According to CCSD(T)//ωB97X-D3(BJ), the gas-phase ion-pair formation e⁻ + SiMe(OH)3 → Si(OH)3⁺ + CH3⁻ + e⁻ (remark: not checked against measurements) has a thermochemical reaction threshold ΔE(0 K) of 10.80 eV.
At the HISS level, F on O's site in amorphous In-Ga-Zn oxide (In:Ga:Zn = 3:1:2) (at an O site originally bonded to In at 2.08 Å, In at 2.16 Å, In at 2.20 Å, In at 2.28 Å) (remark: a learned potential made the glass; not checked against measurements; one site in one model) shows a V_O filling energy per ½F$_{2}$ (charge 0 vacant, +1 occupied, ε$_{F}$ at the CBM, negative if energy is released) of -4.05 eV and a V_O filling energy per ½F$_{2}$ (charge +2 vacant, +1 occupied, ε$_{F}$ at the CBM, negative if energy is released) of -5.45 eV.